Calculated properties

CoRu2Al3Ge2 [P-1] by r²SCAN → E$_{form}$ -0.43 eV atom⁻¹
La$_{17}$Sc$_{15}$O$_{48}$ [P-1] by r²SCAN → E$_{form}$ -3.80 eV atom⁻¹
2H-LiNbS2 [P63/mmc] by r2SCAN+rVV10 → E$_{form}$ -1.52 eV atom⁻¹
CuSeS [P2$_{1}$3] by GGA-PBEsol → E$_{form}$ -0.13 eV atom⁻¹